Calculated properties

Within RPBE//rev-vdW-DF2, the decomposition of surface-bound N$_2$ to 2 surface-bound nitrogen atoms on the W(110) facet is found to have an activation barrier from the adsorbed reactant of 0.34 eV and an energy of the transition state relative to the gas-phase reactant of -0.56 eV.
Within HSE06 ΔSCF on r2SCAN geometries, an O atom (neighbours Ga at 1.83 Å (which has 4 O), Ga at 1.92 Å (3 O), In at 2.18 Å (6 O); 3.03 Å from the defect) at an O vacancy holding one H (charge -1; as H on metal; the missing O was bonded to 2 Ga and 1 Zn; nearest metals Ga at 1.6 Å, Zn at 1.6 Å, Ga at 1.9 Å, Zn at 3.6 Å and Ga at 3.8 Å) in glassy InGaZnO$_4$ (remark: not checked against measurements; a learned potential made the glass; metals trap two of the electrons, and in HSE06 such forms are almost never as stable as charge +1; includes a lasting rearrangement of the glass; without the cell's charged background, about 0.2 eV higher per unit of positive charge) is found to have a core-level O 1s binding-energy shift (relative to its element's mean in the defect-free film) of -0.15 eV.
Within scalar-relativistic r2SCAN, a single gas-phase pair of neutral V and Ir atoms (putative electronic ground state) is found to have a highest occupied orbital energy (1.3 Å apart) of -3.41 eV, a highest occupied orbital energy (1.4 Å apart) of -3.53 eV, a highest occupied orbital energy (1.5 Å apart) of -3.64 eV, a highest occupied orbital energy (1.6 Å apart) of -3.75 eV and a highest occupied orbital energy (1.8 Å apart) of -3.80 eV.
the protolysis transition state (NbF$_5$ + CH$_3$CH(CH$_3$)OH → Nb(CH$_3$CH(CH$_3$)O)F$_4$ + HF, gas phase) (via the spin-singlet route) was studied in ωB97X-D3(BJ), where its H-F distance (forming bond) equals 1.08 Å and its H-F Mayer bond order (forming bond) equals 0.59.
the 180° domain wall on (10-10) in wurtzite AlN (the zigzag inversion boundary IDB*, at -2% biaxial strain across the polar axis) was studied in LDA on r2SCAN+rVV10 geometries (remark: not checked against measurements), where its wall energy equals 293 mJ/m² and its barrier for the whole wall to move one step equals 648.3 mJ/m².
the product complex for the gas-phase ligand-exchange reaction CrO$_2$Cl$_2$ + AlH$_3$ → CrH(O)$_2$Cl + AlH$_2$Cl (S = 0) was studied in PW6B95-D3(BJ)//ωB97X-D3(BJ) (remark: not checked against measurements), where its enthalpy at 298 K relative to the separated reactants equals -213.4 kJ/mol.
Within transition-state theory on rev-vdW-DF2//r2SCAN+rVV10, the reaction O-H* + Ru(dmbd)(CO)3 → O-Ru(CO)3(dmbd·H)* (Ru(dmbd)(CO)3 = tricarbonyl(2,3-dimethylbutadiene)ruthenium) on a-Al$_2$O$_3$ (7.2 OH/nm²) (supercell area 1.11 nm², p$_{gas}$ = 10 Pa) (remark: this method missed its lab check on sticking probabilities; a lower path may exist; one patch of a glass that a learned potential made; the slab has a lower form; with estimated vibrations) is found to have a log10 of the rate constant of the reaction from the adsorbed state in s⁻¹ (250 °C) of 0.8.
Ge_Sn point defect in unsupported puckered 2D SnSe was studied in dielectric-dependent range-separated hybrid r2SCAN, where its most stable charge with Fermi level in mid gap equals 0.00 e and its only stable charge equals 0.00 e.
Randomly placed Mo atoms on Si sites in Mo3Si in Pm-3n (6.2 per 100 lattice sites, or 25% of the Si sites) was studied in r2SCAN on PBEsol geometries, where its rough share of the projected density of states at the Fermi level (on Si) equals 1 % and its rough share of the projected density of states at the Fermi level (on Mo) equals 99 %.
gaseous AsF3 (name: arsenic trifluoride) was studied in binary-encounter-Bethe (BEB) theory on Hartree-Fock orbitals with an ωB97M-V threshold (remark: not checked against measurements), where its electron-impact ionization rate coefficient (Maxwellian electrons, kT = 2 eV) equals 1.9e-17 m³/s, its electron-impact ionization rate coefficient (Maxwellian electrons, kT = 3 eV) equals 2.6e-16 m³/s, its electron-impact ionization rate coefficient (Maxwellian electrons, kT = 5 eV) equals 2.7e-15 m³/s and its electron-impact ionization rate coefficient (Maxwellian electrons, kT = 10 eV) equals 2.2e-14 m³/s.
The reaction [C2H3O2]* + WF6 → F* + [C2H3O2]WF5 at a full inhibitor layer of acetic acid (bound by AcOH + NH2* → C2H3O2* + NH3; 4.3 per nm²) on a-Si$_3$N$_4$ slab terminated by NH$_2$ (4.3 nm⁻²) and NH (4.3 nm⁻²) (supercell area 1.16 nm², p$_{gas}$ = 10 Pa) was studied in transition-state theory on r2SCAN+rVV10 (remark: not checked against measurements; a higher saddle may lie on the way; from a constrained structure, not a true saddle; its edge-sharing tetrahedra may be unusually reactive; one patch of a glass that a learned potential made; the by-product is still bonded; the slab has a lower form; with estimated vibrations), where its log10 of the net rate per site in s⁻¹, ignoring competing reactions (250 °C) equals -9.3, its log10 of the net rate per site in s⁻¹, ignoring competing reactions (400 °C) equals -7.3 and its log10 of the net rate per site in s⁻¹, ignoring competing reactions (550 °C) equals -6.0.
Within transition-state theory on RPBE with PBEsol's prefactor, a single Ru adatom at a B step of stepped Ru(0001) (triangular microfacet, every third step-edge site being Cu) (remark: the same calculation in r2SCAN+rVV10 missed its lab check on barriers; functionals disagree on its spin; the added element's arrangement is assumed) is found to have a rate per path of hopping along the step's foot (25 °C) of 0.0054 s⁻¹, a rate per path of hopping along the step's foot (100 °C) of 4.3 s⁻¹, a rate per path of hopping along the step's foot (250 °C) of 8600 s⁻¹ and a rate per path of hopping along the step's foot (400 °C) of 580000 s⁻¹.